Relaxed structures from a DFT study of In at the coincidence interface of Rh(111) with Ti-terminated TiN(111)

They can include metastable forms and reference structures, such as a clean host or a free molecule. Learned potentials proposed many of the starting structures, and made any amorphous part.

A periodic cell (InN39Rh95Ti52), relaxed in r2SCAN with the first 42 atoms held:
187
Lattice="10.7495 0 0 -5.3747 9.3093 0 5.3747 -3.1031 22.6404" pbc="T T T"
N -0.007 6.211 18.443
N 8.236 -2.382 18.465
N 11.131 -1.672 18.489
N 14.062 -0.972 18.465
N 6.213 -0.243 18.474
N 9.096 0.505 18.489
N 11.999 1.18 18.489
N 4.157 1.887 18.52
N 7.029 2.67 18.52
N 9.928 3.368 18.465
N 2.043 4.051 18.474
N 4.915 4.766 18.52
N 7.847 5.515 18.474
Ti 10.742 0.004 19.644
Ti 12.8 -2.107 19.669
Ti 4.987 -1.451 19.657
Ti 7.885 -0.723 19.669
Ti 2.906 0.68 19.663
Ti 5.868 1.402 19.665
Ti 8.7 2.19 19.663
Ti 11.541 2.843 19.669
Ti 3.639 3.527 19.665
Ti 6.594 4.395 19.665
Ti 9.505 5.058 19.657
Ti 1.61 5.716 19.657
Ti 4.495 6.453 19.663
Rh 3.951 -0.752 21.787
Rh 6.628 -0.761 21.791
Rh 9.431 -0.79 21.755
Rh 12.085 -0.733 21.755
Rh 8.003 1.464 21.804
Rh 10.709 1.537 21.755
Rh 2.626 1.647 21.804
Rh 9.418 3.81 21.787
Rh 1.387 3.95 21.791
Rh 8.087 6.134 21.791
Rh -0.007 6.211 21.763
Rh 5.473 6.212 21.804
Rh 2.733 6.264 21.787
Rh 5.28 1.582 21.918
Rh 6.732 3.795 21.918
Rh 4.089 3.946 21.918
Rh -0.029 1.541 1.414
Rh 8.065 1.533 1.401
Rh 2.662 1.555 1.406
Rh 5.391 1.55 1.402
Rh -1.389 3.874 1.442
Rh 1.297 3.857 1.434
Rh 4.017 3.864 1.403
Rh 6.707 3.897 1.401
Rh 2.706 6.173 1.439
Rh 5.386 6.221 1.403
Rh -2.691 6.252 1.435
Rh 1.379 8.509 1.432
Rh 4.05 8.518 1.419
Rh -4.033 8.56 1.416
Rh -1.332 8.57 1.441
Rh -0.005 6.207 1.478
Rh 1.346 0.786 3.591
Rh 4.031 0.787 3.606
Rh 6.707 0.776 3.588
Rh 9.398 0.765 3.599
Rh -0.021 3.093 3.614
Rh 2.682 3.098 3.605
Rh 5.372 3.098 3.598
Rh 8.045 3.096 3.609
Rh -1.358 5.43 3.62
Rh 1.343 5.416 3.621
Rh 4.04 5.403 3.59
Rh 6.715 5.431 3.608
Rh 2.699 7.742 3.608
Rh -2.689 7.771 3.615
Rh 0.005 7.76 3.622
Rh 5.381 7.753 3.604
Rh 2.687 0 5.793
Rh 5.386 0.005 5.787
Rh 8.056 0.004 5.762
Rh 10.759 0.004 5.768
Rh 1.34 2.304 5.792
Rh 4.031 2.313 5.801
Rh 6.714 2.325 5.791
Rh 9.399 2.315 5.802
Rh -0.01 4.64 5.786
Rh 2.687 4.629 5.787
Rh 5.361 4.643 5.793
Rh 8.044 4.656 5.793
Rh -1.348 6.987 5.787
Rh 1.36 6.973 5.791
Rh 4.031 6.953 5.77
Rh 6.7 6.988 5.804
Rh 0.002 6.191 7.935
Rh 4.069 -0.763 7.978
Rh 6.703 -0.781 7.96
Rh 12.156 -0.773 8.009
Rh 2.702 1.535 8.002
Rh 5.396 1.552 7.992
Rh 8.03 1.604 8.006
Rh 10.756 1.587 8.002
Rh 1.333 3.833 7.972
Rh 4.028 3.843 7.993
Rh 6.698 3.877 7.996
Rh 9.37 3.888 7.974
Rh 2.663 6.11 7.98
Rh 5.39 6.133 8.005
Rh 8.043 6.225 7.967
In 9.419 -0.798 8.073
Rh -1.356 5.487 10.126
Rh 0.082 7.7 10.147
Rh 1.285 5.343 10.158
Rh 4.117 0.742 10.265
Rh 6.792 0.723 10.268
Rh 1.302 0.772 10.301
Rh 2.641 3.029 10.265
Rh -0.103 3.09 10.257
Rh 5.379 3.086 10.291
Rh 8.032 3.153 10.275
Rh 4.002 5.357 10.268
Rh 6.724 5.48 10.271
Rh 2.713 7.617 10.339
Rh -2.626 7.824 10.258
Rh 9.394 0.753 10.372
Rh 5.453 7.741 10.385
Ti 4.867 -1.382 12.395
Ti 7.835 -0.659 12.42
Ti 10.738 0.003 12.431
Ti 2.849 0.739 12.383
Ti 5.751 1.464 12.398
Ti 8.691 2.124 12.411
Ti 0.864 2.875 12.398
Ti 3.749 3.608 12.398
Ti 6.602 4.266 12.404
Ti 9.51 4.937 12.396
Ti 1.708 5.802 12.412
Ti 4.552 6.476 12.414
Ti 7.402 7.137 12.407
N 0.438 4.557 13.543
N -1.671 6.657 13.539
N 1.2 7.441 13.55
N 9.485 -1.167 13.588
N 12.389 -0.49 13.576
N 4.521 0.261 13.585
N 7.422 0.991 13.603
N 10.357 1.689 13.58
N 2.498 2.397 13.594
N 5.364 3.111 13.614
N 8.26 3.812 13.588
N 3.309 5.27 13.591
N 6.177 5.955 13.596
Ti -0.015 6.218 14.75
Ti 11.144 -1.67 14.801
Ti 3.29 -0.955 14.775
Ti 6.184 -0.219 14.779
Ti 9.089 0.502 14.805
Ti 11.995 1.197 14.796
Ti 4.132 1.913 14.784
Ti 7.02 2.646 14.791
Ti 9.929 3.352 14.78
Ti 2.068 4.07 14.773
Ti 4.941 4.778 14.79
Ti 7.84 5.489 14.776
Ti 2.878 6.945 14.787
N 12.803 -2.15 16.028
N 4.95 -1.427 16.017
N 7.841 -0.697 16.031
N 10.743 0.008 16.035
N 2.892 0.714 16.036
N 5.781 1.445 16.047
N 8.681 2.168 16.038
N 11.58 2.871 16.028
N 3.713 3.583 16.047
N 6.602 4.306 16.048
N 9.503 5.021 16.017
N 1.642 5.739 16.018
N 4.528 6.452 16.039
Ti 6.601 -1.897 17.276
Ti 9.491 -1.18 17.27
Ti 12.395 -0.485 17.269
Ti 4.546 0.237 17.287
Ti 7.444 0.972 17.288
Ti 10.34 1.684 17.27
Ti 2.476 2.38 17.284
Ti 5.368 3.109 17.316
Ti 8.265 3.836 17.288
Ti 0.415 4.544 17.275
Ti 3.29 5.254 17.29
Ti 6.181 5.976 17.286
Ti 9.085 6.681 17.273

A periodic cell (InN39Rh95Ti52), relaxed in r2SCAN with the first 42 atoms held:
187
Lattice="10.7495 0 0 -5.3747 9.3093 0 5.3747 -3.1031 22.6404" pbc="T T T"
N -0.007 6.211 18.443
N 8.236 -2.382 18.465
N 11.131 -1.672 18.489
N 14.062 -0.972 18.465
N 6.213 -0.243 18.474
N 9.096 0.505 18.489
N 11.999 1.18 18.489
N 4.157 1.887 18.52
N 7.029 2.67 18.52
N 9.928 3.368 18.465
N 2.043 4.051 18.474
N 4.915 4.766 18.52
N 7.847 5.515 18.474
Ti 10.742 0.004 19.644
Ti 12.8 -2.107 19.669
Ti 4.987 -1.451 19.657
Ti 7.885 -0.723 19.669
Ti 2.906 0.68 19.663
Ti 5.868 1.402 19.665
Ti 8.7 2.19 19.663
Ti 11.541 2.843 19.669
Ti 3.639 3.527 19.665
Ti 6.594 4.395 19.665
Ti 9.505 5.058 19.657
Ti 1.61 5.716 19.657
Ti 4.495 6.453 19.663
Rh 3.951 -0.752 21.787
Rh 6.628 -0.761 21.791
Rh 9.431 -0.79 21.755
Rh 12.085 -0.733 21.755
Rh 8.003 1.464 21.804
Rh 10.709 1.537 21.755
Rh 2.626 1.647 21.804
Rh 9.418 3.81 21.787
Rh 1.387 3.95 21.791
Rh 8.087 6.134 21.791
Rh -0.007 6.211 21.763
Rh 5.473 6.212 21.804
Rh 2.733 6.264 21.787
Rh 5.28 1.582 21.918
Rh 6.732 3.795 21.918
Rh 4.089 3.946 21.918
Rh -0.03 1.543 1.415
Rh 8.064 1.535 1.403
Rh 2.662 1.562 1.407
Rh 5.389 1.555 1.4
Rh -1.388 3.878 1.442
Rh 1.298 3.863 1.432
Rh 4.015 3.869 1.398
Rh 6.702 3.899 1.402
Rh 2.707 6.18 1.443
Rh 5.382 6.229 1.406
Rh -2.691 6.26 1.434
Rh 1.379 8.516 1.436
Rh 4.048 8.523 1.419
Rh -4.035 8.567 1.416
Rh -1.33 8.577 1.439
Rh -0.003 6.214 1.477
Rh 1.334 0.791 3.601
Rh 4.031 0.799 3.602
Rh 6.716 0.781 3.607
Rh 9.396 0.776 3.61
Rh -0.033 3.109 3.597
Rh 2.681 3.11 3.601
Rh 5.379 3.117 3.581
Rh 8.04 3.107 3.606
Rh -1.36 5.441 3.618
Rh 1.343 5.427 3.623
Rh 4.036 5.428 3.61
Rh 6.712 5.442 3.605
Rh -2.69 7.771 3.598
Rh 0.005 7.774 3.622
Rh 2.697 7.754 3.615
Rh 5.376 7.767 3.61
Rh 2.684 -0.003 5.766
Rh 5.381 0.021 5.798
Rh 8.072 0.014 5.799
Rh 10.749 0.013 5.809
Rh 1.318 2.334 5.764
Rh 4.043 2.337 5.77
Rh 6.716 2.346 5.793
Rh 9.395 2.342 5.793
Rh 2.68 4.639 5.798
Rh -0.019 4.654 5.779
Rh 5.366 4.66 5.792
Rh 8.042 4.674 5.796
Rh -1.356 7 5.78
Rh 1.349 6.987 5.788
Rh 4.029 6.987 5.803
Rh 6.706 6.998 5.792
Rh -0.003 6.212 7.935
Rh 4.098 -0.796 7.967
Rh 6.757 -0.761 7.973
Rh 9.408 -0.785 8.011
Rh 12.06 -0.801 8.004
Rh 5.443 1.564 7.999
Rh 8.052 1.582 8.008
Rh 10.672 1.565 8.009
Rh 1.295 3.895 7.964
Rh 4.048 3.902 7.983
Rh 6.691 3.899 7.992
Rh 9.362 3.909 7.978
Rh 2.684 6.169 7.98
Rh 5.359 6.196 8.01
Rh 8.036 6.25 7.968
In 2.691 1.536 8.073
Rh 1.28 5.393 10.143
Rh -1.364 5.538 10.142
Rh 0.088 7.747 10.146
Rh 2.738 7.684 10.247
Rh 4.156 0.765 10.348
Rh 6.799 0.773 10.282
Rh 9.401 0.75 10.306
Rh -0.098 3.118 10.258
Rh 2.628 3.086 10.349
Rh 5.369 3.115 10.298
Rh 8.031 3.195 10.263
Rh 3.981 5.378 10.275
Rh 6.699 5.517 10.269
Rh 5.396 7.788 10.31
Rh -2.643 7.88 10.254
Rh 1.278 0.803 10.367
Ti 4.866 -1.389 12.399
Ti 7.826 -0.673 12.399
Ti 10.742 0.002 12.426
Ti 2.845 0.735 12.406
Ti 5.751 1.456 12.42
Ti 8.679 2.114 12.389
Ti 0.856 2.857 12.418
Ti 3.756 3.602 12.422
Ti 6.604 4.261 12.401
Ti 9.514 4.922 12.39
Ti 1.719 5.789 12.397
Ti 4.569 6.474 12.394
Ti 7.412 7.129 12.392
N 0.443 4.551 13.542
N -1.671 6.648 13.539
N 1.203 7.429 13.541
N 9.483 -1.175 13.573
N 12.387 -0.5 13.58
N 4.523 0.251 13.598
N 7.424 0.977 13.6
N 10.347 1.678 13.578
N 2.497 2.392 13.609
N 5.37 3.106 13.624
N 8.261 3.803 13.585
N 3.316 5.267 13.59
N 6.183 5.95 13.594
Ti -0.011 6.209 14.744
Ti 11.143 -1.675 14.795
Ti 3.289 -0.962 14.78
Ti 6.189 -0.23 14.78
Ti 9.087 0.495 14.793
Ti 11.992 1.188 14.802
Ti 4.133 1.907 14.798
Ti 7.024 2.639 14.79
Ti 9.924 3.344 14.779
Ti 2.068 4.066 14.78
Ti 4.947 4.776 14.792
Ti 7.844 5.484 14.772
Ti 2.882 6.94 14.778
N 12.802 -2.155 16.026
N 4.951 -1.432 16.017
N 7.844 -0.703 16.028
N 10.741 0.002 16.033
N 2.891 0.709 16.04
N 5.785 1.438 16.049
N 8.682 2.161 16.037
N 11.579 2.868 16.029
N 6.605 4.302 16.047
N 9.504 5.017 16.015
N 1.644 5.738 16.016
N 4.529 6.45 16.037
N 3.715 3.582 16.051
Ti 6.601 -1.9 17.274
Ti 9.491 -1.182 17.268
Ti 12.395 -0.487 17.27
Ti 4.547 0.235 17.29
Ti 7.445 0.969 17.286
Ti 10.339 1.682 17.27
Ti 2.477 2.377 17.287
Ti 5.368 3.108 17.318
Ti 8.265 3.834 17.287
Ti 0.415 4.542 17.274
Ti 3.291 5.253 17.289
Ti 6.181 5.975 17.285
Ti 9.086 6.678 17.273

A periodic cell (InN39Rh95Ti52), relaxed in r2SCAN with the first 42 atoms held:
187
Lattice="10.7495 0 0 -5.3747 9.3093 0 5.3747 -3.1031 22.6404" pbc="T T T"
N -0.007 6.211 18.443
N 8.236 -2.382 18.465
N 11.131 -1.672 18.489
N 14.062 -0.972 18.465
N 6.213 -0.243 18.474
N 9.096 0.505 18.489
N 11.999 1.18 18.489
N 4.157 1.887 18.52
N 7.029 2.67 18.52
N 9.928 3.368 18.465
N 2.043 4.051 18.474
N 4.915 4.766 18.52
N 7.847 5.515 18.474
Ti 10.742 0.004 19.644
Ti 12.8 -2.107 19.669
Ti 4.987 -1.451 19.657
Ti 7.885 -0.723 19.669
Ti 2.906 0.68 19.663
Ti 5.868 1.402 19.665
Ti 8.7 2.19 19.663
Ti 11.541 2.843 19.669
Ti 3.639 3.527 19.665
Ti 6.594 4.395 19.665
Ti 9.505 5.058 19.657
Ti 1.61 5.716 19.657
Ti 4.495 6.453 19.663
Rh 3.951 -0.752 21.787
Rh 6.628 -0.761 21.791
Rh 9.431 -0.79 21.755
Rh 12.085 -0.733 21.755
Rh 8.003 1.464 21.804
Rh 10.709 1.537 21.755
Rh 2.626 1.647 21.804
Rh 9.418 3.81 21.787
Rh 1.387 3.95 21.791
Rh 8.087 6.134 21.791
Rh -0.007 6.211 21.763
Rh 5.473 6.212 21.804
Rh 2.733 6.264 21.787
Rh 5.28 1.582 21.918
Rh 6.732 3.795 21.918
Rh 4.089 3.946 21.918
Rh -0.03 1.542 1.417
Rh 8.062 1.536 1.402
Rh 2.659 1.56 1.403
Rh 5.387 1.557 1.403
Rh -1.394 3.876 1.439
Rh 1.3 3.86 1.436
Rh 4.015 3.869 1.4
Rh 6.701 3.903 1.399
Rh 2.708 6.18 1.441
Rh 5.382 6.228 1.407
Rh -2.696 6.259 1.433
Rh 1.38 8.515 1.433
Rh 4.047 8.523 1.42
Rh -4.037 8.566 1.42
Rh -1.336 8.578 1.438
Rh -0.005 6.216 1.476
Rh 1.332 0.789 3.609
Rh 4.028 0.796 3.601
Rh 6.715 0.78 3.601
Rh 9.394 0.774 3.61
Rh -0.025 3.102 3.612
Rh 2.667 3.113 3.588
Rh 5.368 3.11 3.596
Rh 8.05 3.112 3.59
Rh -1.363 5.44 3.617
Rh 1.338 5.426 3.617
Rh 4.035 5.427 3.61
Rh 6.709 5.441 3.607
Rh -2.694 7.783 3.615
Rh 0.001 7.759 3.603
Rh 2.696 7.754 3.616
Rh 5.376 7.765 3.61
Rh 2.686 0.012 5.802
Rh 5.38 -0.003 5.761
Rh 8.064 0.015 5.802
Rh 10.743 0.009 5.808
Rh 1.331 2.326 5.792
Rh 4.009 2.339 5.764
Rh 6.727 2.346 5.77
Rh 9.394 2.34 5.797
Rh 2.672 4.644 5.785
Rh -0.017 4.654 5.788
Rh 5.357 4.655 5.802
Rh 8.042 4.669 5.786
Rh -1.352 6.997 5.78
Rh 1.342 6.983 5.779
Rh 4.023 6.986 5.804
Rh 6.7 6.998 5.799
Rh -0.007 6.216 7.931
Rh 4.029 -0.793 7.967
Rh 6.78 -0.812 7.969
Rh 9.412 -0.782 8.014
Rh 12.097 -0.756 8.012
Rh 2.648 1.555 8
Rh 8.109 1.568 8.006
Rh 10.733 1.561 8.015
Rh 1.32 3.852 7.968
Rh 3.995 3.908 7.985
Rh 9.355 3.908 7.975
Rh 6.712 3.951 7.987
Rh 2.678 6.172 7.98
Rh 5.353 6.2 8.011
Rh 8.031 6.245 7.973
In 5.397 1.563 8.055
Rh 1.274 5.382 10.141
Rh -1.369 5.527 10.14
Rh 0.072 7.749 10.133
Rh 6.815 0.74 10.346
Rh 9.414 0.743 10.308
Rh 1.314 0.807 10.317
Rh 4.097 0.773 10.338
Rh -0.108 3.112 10.252
Rh 2.637 3.064 10.264
Rh 8.023 3.183 10.265
Rh 3.976 5.381 10.274
Rh 6.694 5.508 10.284
Rh 2.736 7.677 10.261
Rh 5.403 7.786 10.301
Rh -2.652 7.857 10.259
Rh 5.369 3.135 10.364
Ti 4.869 -1.39 12.397
Ti 7.832 -0.671 12.41
Ti 10.741 0.003 12.42
Ti 2.846 0.725 12.411
Ti 5.744 1.464 12.422
Ti 8.681 2.115 12.395
Ti 0.863 2.864 12.395
Ti 3.748 3.603 12.418
Ti 6.607 4.263 12.419
Ti 9.513 4.926 12.392
Ti 1.722 5.79 12.396
Ti 4.569 6.474 12.396
Ti 7.411 7.128 12.4
N 0.444 4.552 13.539
N -1.669 6.649 13.541
N 1.204 7.431 13.541
N 9.488 -1.171 13.576
N 12.387 -0.499 13.577
N 4.523 0.249 13.599
N 7.424 0.98 13.607
N 10.352 1.681 13.571
N 2.498 2.39 13.597
N 5.365 3.11 13.631
N 8.263 3.802 13.589
N 3.317 5.269 13.59
N 6.182 5.952 13.601
Ti -0.009 6.211 14.744
Ti 11.143 -1.674 14.796
Ti 3.289 -0.963 14.782
Ti 6.188 -0.227 14.78
Ti 9.091 0.496 14.799
Ti 11.99 1.192 14.798
Ti 4.131 1.907 14.797
Ti 7.023 2.639 14.795
Ti 9.927 3.344 14.775
Ti 2.067 4.065 14.776
Ti 4.944 4.777 14.795
Ti 7.847 5.484 14.777
Ti 2.883 6.938 14.778
N 12.802 -2.154 16.029
N 4.952 -1.432 16.017
N 7.844 -0.701 16.028
N 10.743 0.004 16.034
N 2.89 0.709 16.039
N 8.683 2.163 16.038
N 11.58 2.868 16.027
N 3.713 3.583 16.05
N 6.605 4.303 16.05
N 9.506 5.016 16.015
N 1.645 5.737 16.016
N 4.528 6.451 16.039
N 5.784 1.44 16.051
Ti 6.602 -1.899 17.275
Ti 9.491 -1.181 17.269
Ti 12.395 -0.486 17.269
Ti 4.547 0.235 17.289
Ti 7.445 0.97 17.288
Ti 10.341 1.683 17.269
Ti 2.476 2.378 17.287
Ti 5.368 3.108 17.319
Ti 8.265 3.834 17.288
Ti 0.415 4.543 17.273
Ti 3.29 5.253 17.289
Ti 6.182 5.976 17.286
Ti 9.086 6.679 17.275

A periodic cell (InN39Rh95Ti52), relaxed in r2SCAN with the first 42 atoms held:
187
Lattice="10.7495 0 0 -5.3747 9.3093 0 5.3747 -3.1031 22.6404" pbc="T T T"
N -0.007 6.211 18.443
N 8.236 -2.382 18.465
N 11.131 -1.672 18.489
N 14.062 -0.972 18.465
N 6.213 -0.243 18.474
N 9.096 0.505 18.489
N 11.999 1.18 18.489
N 4.157 1.887 18.52
N 7.029 2.67 18.52
N 9.928 3.368 18.465
N 2.043 4.051 18.474
N 4.915 4.766 18.52
N 7.847 5.515 18.474
Ti 10.742 0.004 19.644
Ti 12.8 -2.107 19.669
Ti 4.987 -1.451 19.657
Ti 7.885 -0.723 19.669
Ti 2.906 0.68 19.663
Ti 5.868 1.402 19.665
Ti 8.7 2.19 19.663
Ti 11.541 2.843 19.669
Ti 3.639 3.527 19.665
Ti 6.594 4.395 19.665
Ti 9.505 5.058 19.657
Ti 1.61 5.716 19.657
Ti 4.495 6.453 19.663
Rh 3.951 -0.752 21.787
Rh 6.628 -0.761 21.791
Rh 9.431 -0.79 21.755
Rh 12.085 -0.733 21.755
Rh 8.003 1.464 21.804
Rh 10.709 1.537 21.755
Rh 2.626 1.647 21.804
Rh 9.418 3.81 21.787
Rh 1.387 3.95 21.791
Rh 8.087 6.134 21.791
Rh -0.007 6.211 21.763
Rh 5.473 6.212 21.804
Rh 2.733 6.264 21.787
Rh 5.28 1.582 21.918
Rh 6.732 3.795 21.918
Rh 4.089 3.946 21.918
Rh -0.015 1.543 1.42
Rh 8.072 1.533 1.404
Rh 2.674 1.562 1.404
Rh 5.398 1.557 1.399
Rh -1.379 3.878 1.442
Rh 1.31 3.861 1.435
Rh 4.025 3.867 1.403
Rh 6.712 3.9 1.402
Rh 2.717 6.177 1.443
Rh 5.392 6.225 1.406
Rh -2.684 6.255 1.431
Rh 1.391 8.512 1.433
Rh 4.059 8.52 1.418
Rh -4.024 8.563 1.415
Rh -1.321 8.576 1.442
Rh 0.006 6.21 1.476
Rh 1.343 0.792 3.591
Rh 4.049 0.794 3.605
Rh 6.744 0.785 3.587
Rh 9.413 0.771 3.608
Rh -0.006 3.099 3.613
Rh 2.698 3.105 3.608
Rh 5.385 3.107 3.603
Rh 8.057 3.102 3.608
Rh -1.346 5.424 3.603
Rh 1.359 5.425 3.623
Rh 4.053 5.424 3.609
Rh 6.726 5.438 3.607
Rh 2.714 7.75 3.617
Rh -2.673 7.778 3.605
Rh 0.022 7.77 3.617
Rh 5.395 7.761 3.609
Rh 2.688 0.012 5.762
Rh 5.421 0.018 5.769
Rh 8.092 0.011 5.796
Rh 10.766 0.007 5.8
Rh 1.351 2.315 5.79
Rh 4.05 2.317 5.806
Rh 6.74 2.334 5.795
Rh 9.419 2.332 5.802
Rh 0.005 4.649 5.779
Rh 2.702 4.64 5.795
Rh 5.384 4.657 5.8
Rh 8.067 4.666 5.786
Rh -1.327 6.974 5.754
Rh 1.37 6.988 5.793
Rh 4.053 6.983 5.802
Rh 6.731 6.997 5.802
Rh 0.066 6.166 7.937
In 4.091 -0.764 8.029
Rh 6.838 -0.767 7.981
Rh 9.445 -0.784 8.014
Rh 12.077 -0.761 8.005
Rh 2.698 1.588 8
Rh 5.441 1.611 7.996
Rh 8.079 1.575 8.004
Rh 10.754 1.555 8.009
Rh 1.349 3.842 7.965
Rh 4.053 3.853 7.995
Rh 6.723 3.896 7.997
Rh 9.391 3.908 7.971
Rh 2.723 6.169 7.976
Rh 5.39 6.194 8.011
Rh 8.039 6.194 7.966
Rh 1.352 5.362 10.13
Rh -1.306 5.538 10.138
Rh -0.063 3.114 10.243
Rh 0.191 7.715 10.245
Rh 9.446 0.747 10.299
Rh 1.358 0.796 10.304
Rh 6.828 0.782 10.271
Rh 2.672 3.06 10.266
Rh 5.412 3.113 10.305
Rh 8.07 3.197 10.26
Rh 4.041 5.374 10.258
Rh 6.753 5.515 10.282
Rh 2.808 7.67 10.259
Rh -2.598 7.846 10.321
Rh 5.454 7.78 10.32
Rh 4.158 0.79 10.353
Ti 4.841 -1.383 12.419
Ti 7.806 -0.672 12.396
Ti 10.727 0.001 12.418
Ti 2.837 0.728 12.415
Ti 5.745 1.457 12.419
Ti 8.671 2.112 12.384
Ti 0.858 2.865 12.395
Ti 3.745 3.607 12.402
Ti 6.596 4.264 12.405
Ti 9.489 4.928 12.389
Ti 1.689 5.802 12.396
Ti 4.55 6.476 12.4
Ti 7.389 7.137 12.418
N 0.427 4.554 13.533
N 9.471 -1.168 13.572
N 12.374 -0.491 13.584
N 4.512 0.259 13.609
N 7.414 0.979 13.6
N 10.344 1.683 13.568
N 2.492 2.397 13.597
N 5.357 3.107 13.62
N 8.25 3.8 13.587
N 3.299 5.272 13.578
N 6.168 5.95 13.6
N -1.688 6.646 13.553
N 1.189 7.434 13.557
Ti -0.023 6.21 14.749
Ti 11.133 -1.671 14.799
Ti 3.279 -0.961 14.79
Ti 6.18 -0.226 14.784
Ti 9.079 0.498 14.79
Ti 11.983 1.194 14.798
Ti 4.124 1.913 14.796
Ti 7.016 2.639 14.789
Ti 9.918 3.345 14.77
Ti 2.059 4.07 14.769
Ti 4.934 4.776 14.789
Ti 7.831 5.481 14.782
Ti 2.876 6.941 14.782
N 12.794 -2.154 16.031
N 4.945 -1.431 16.022
N 7.839 -0.701 16.028
N 10.735 0.006 16.032
N 2.884 0.713 16.041
N 8.677 2.163 16.035
N 11.573 2.871 16.025
N 3.707 3.585 16.048
N 6.596 4.301 16.049
N 9.498 5.016 16.016
N 1.638 5.737 16.015
N 4.522 6.45 16.037
N 5.779 1.442 16.05
Ti 6.598 -1.899 17.275
Ti 9.487 -1.181 17.269
Ti 12.392 -0.485 17.27
Ti 4.545 0.236 17.29
Ti 7.443 0.97 17.287
Ti 10.337 1.682 17.268
Ti 2.474 2.379 17.286
Ti 5.367 3.109 17.317
Ti 8.263 3.834 17.287
Ti 0.413 4.541 17.273
Ti 3.287 5.253 17.288
Ti 6.177 5.976 17.285
Ti 9.083 6.679 17.276
